Simulation summary

MACE-MPA-0 (machine-learned potential) gives CaCo2SiPb (I4mm, no. 107) a compression modulus of 61 GPa. PET-MAD-S 1.6 (machine-learned potential) predicts that LiScAuTl (F-43m) has a compression modulus of 71 GPa. PET-OMAD-S (machine-learned potential) predicts that TiPd2Sn (P4/mmm, no. 123) has a compression modulus of 140 GPa. vdW-DF2 gives Zn2Cd3Te5 (I-4m2, no. 119) a compression modulus of 34 GPa. r2SCAN predicts that Na2SnGeI6 (R3, no. 146) has a compression modulus of 7 GPa. PBEsol predicts that Hf3ZrMo2N6 (P-6m2) has a compression modulus of 296 GPa. PET-MAD-S 1.6+D3(BJ) (machine-learned potential) gives strontium fluorotitanate (SrTiF6) (R-3m, no. 166) a compression modulus of 69 GPa. r2SCAN predicts that TiCoBi (F-43m, no. 216) has a compression modulus of 136 GPa.